Simulation summary

formula; space group; theory; formation enthalpy [eV per atom]
Hf3Ru2Tl2; I4/mmm; DFT-r2SCAN; -0.36
O6 Te2 Zr1; P2_1; DFT-r2SCAN; -1.95
Al3 Be3 Ir5 Os3 Sn5 Ta8; R3m; DFT-r2SCAN; -0.43
Mn3 O1; P4/nmm; DFT-r2SCAN; -0.89
Ga1 Po2 Rb1; C2/c; DFT-r2SCAN; -0.67
As2 Be1 Si1; Pna2_1; DFT-HSE06; -0.28
Cu11 La12 Mn1 O36; P-1; DFT-HSE06; -2.07
As1 Na1 Pt1 S2; Pca2_1; rev-vdW-DF2; -0.65